Within DFT (PBEsol), tetragonal LaC2(001) surface (16.3 Å thick layer) is found to have an electronic DOS in a window of about ±0.2 eV centered on the Fermi energy of 0.371 states/eV per atom. Within vdW-DF-C09, monoclinic Ni3Ga4 [No. 12] is found to have an electronic DOS in a window of about ±0.2 eV centered on the Fermi energy of 0.475 states/eV per atom. The (10-10) surface of MnSb [P63/mmc] (3.4 Å film) was studied in DFT (PBEsol), where its electronic DOS in a window of about ±0.2 eV centered on the Fermi energy equals 0.443 states/eV per atom, its spin polarisation of the electronic states near the Fermi level equals -46.90 % and its maximum local spin moment equals 3.356 μB. Within DFT (PBE), the (110) surface of L10 MnGa [P4/mmm] (15.1 Å film) is found to have an electronic DOS in a window of about ±0.2 eV centered on the Fermi energy of 0.602 states/eV per atom, a spin polarisation of the electronic states near the Fermi level of -8.15 % and a maximum local spin moment of 3.029 μB. hcp Ag(10-10) surface (12.3 Å thick layer) was studied in WC, where its electronic DOS in a window of about ±0.2 eV centered on the Fermi energy equals 0.289 states/eV per atom. A 2D sheet of tetragonal FeSe [No. 129] (4 ML) was studied in rev-vdW-DF2 (remark: doubtful), where its electronic DOS in a window of about ±0.2 eV centered on the Fermi energy equals 0.738 states/eV per atom. Within revPBE, FeB-type MnB [No. 62] is found to have an electronic DOS in a window of about ±0.2 eV centered on the Fermi energy of 0.491 states/eV per atom, a spin polarisation of the electronic states near the Fermi level of 28.85 % and a maximum local spin moment of 1.911 μB. Within r2SCAN+rVV10, the (11-20) surface of Pd2BiSb [P-6m2] (8.4 Å film) is found to have an electronic DOS in a window of about ±0.2 eV centered on the Fermi energy of 0.451 states/eV per atom. orthorhombic PdNi3(100) surface [No. 59] (6.2 Å thick layer) was studied in DFT-LDA, where its electronic DOS in a window of about ±0.2 eV centered on the Fermi energy equals 2.015 states/eV per atom, its spin polarisation of the electronic states near the Fermi level equals -81.73 % and its maximum local spin moment equals 0.763 μB. Within rSCAN, cubic Li2AgSn [No. 225] is found to have an electronic DOS in a window of about ±0.2 eV centered on the Fermi energy of 0.254 states/eV per atom and a ⟨v_F⟩ of 11.56 10⁵ m/s. The (110) surface of CoNi3B2 [Fmm2] (3.6 Å film) was studied in WC, where its electronic DOS in a window of about ±0.2 eV centered on the Fermi energy equals 0.908 states/eV per atom, its spin polarisation of the electronic states near the Fermi level equals -46.49 % and its maximum local spin moment equals 1.173 μB. orthorhombic TaW(010) surface [No. 65] (11.6 Å thick layer) was studied in RPBE, where its electronic DOS in a window of about ±0.2 eV centered on the Fermi energy equals 0.812 states/eV per atom.